α-cristobalite SiO2(101) with 4.9 single silanols per nm², band of the O-H stretch of OH bonded to Hf and Si (one mode per cell) at the reacting site after the step O-HfCl3* + MeNH2 → O-HfCl2(NHMe)* + HCl (earlier: HfCl4 binds at O-H and loses Cl as HCl), 1.6 nm² cell / r²SCAN+rVV10 (remark: not checked against measurements; the product may have lower forms) / IR intensity per cell from the dynamic dipole normal to the surface 15 km/mol